tetragonal SrEu3Mg4 (P4/mmm) | DFT-PBEsol | volume per atom: 31.8 A^3/atom